DFT results

Crystal  Space group  Theory  B0 [GPa]
NaGe6  Cmcm  MACE-MPA-0 (machine-learned potential)  52
Co7Pd2Ni5  P3m1  PBEsol  229